Calculated properties

Crystal & Space group & System & Theory & Remark & Result \\
\hline
Au & Fm$\bar{3}$m, no. 225 & substitutional vanadium & RPBE + defect scattering theory & may not be converged with the cell's size; spin-orbit coupling would change it & residual resistivity per atomic percent in the dilute limit 8.62 μΩ cm per at.% \\
Ni$_{2}$Al$_{3}$ & P$\bar{3}$m1, no. 164 & cobalt interstitial & r2SCAN + defect scattering theory & not checked against measurements; it's magnetic in only some functionals & average residual resistivity per at.% over crystal directions, dilute limit 6.22 μΩ cm per at.%; a-axis residual resistivity per atomic percent in the dilute limit 5.60 μΩ cm per at.%; specific residual resistivity along the c axis (dilute limit) 7.45 μΩ cm per at.% \\
MoSi2 & I4/mmm & Cu on Mo's site & RPBE + defect scattering theory & not checked against measurements; only the initial slope, as a whole at.% may add far less & average residual resistivity per at.% over crystal directions, dilute limit 111 μΩ cm per at.% \\
Ir & Fm$\bar{3}$m, no. 225 & carbon interstitial & r2SCAN + defect scattering theory & spin-orbit coupling would change it & residual resistivity per atomic percent in the dilute limit 2.08 μΩ cm per at.% \\
CaSi & Cmcm, no. 63 & Si substituting for Ca in an off-center position & r2SCAN + defect scattering theory & not checked against measurements & average residual resistivity per at.% over crystal directions, dilute limit 56.9 μΩ cm per at.%; a-axis residual resistivity per atomic percent in the dilute limit 43.4 μΩ cm per at.%; dρ_0,b/dc (c → 0) 101 μΩ cm per at.%; specific residual resistivity along the c axis (dilute limit) 26.7 μΩ cm per at.% \\
Ru$_{2}$Al$_{3}$ & I4/mmm, no. 139 & magnesium replacing ruthenium & RPBE + defect scattering theory & not checked against measurements & average residual resistivity per at.% over crystal directions, dilute limit 32.1 μΩ cm per at.% \\
WSi$_{2}$ & I4/mmm, no. 139 & fluorine replacing silicon & RPBE + defect scattering theory & not checked against measurements; only the initial slope, as a whole at.% may add far less; may not be converged with the cell's size & average residual resistivity per at.% over crystal directions, dilute limit 149 μΩ cm per at.% \\
Al$_{3}$Hf & I4/mmm, no. 139 & chlorine interstitial, TiAl3 prototype, Pearson symbol tI8 & r2SCAN + defect scattering theory & not checked against measurements; a host atom left its site as it relaxed & average residual resistivity per at.% over crystal directions, dilute limit 23.6 μΩ cm per at.%; a-axis residual resistivity per atomic percent in the dilute limit 23.1 μΩ cm per at.%; specific residual resistivity along the c axis (dilute limit) 24.6 μΩ cm per at.% \\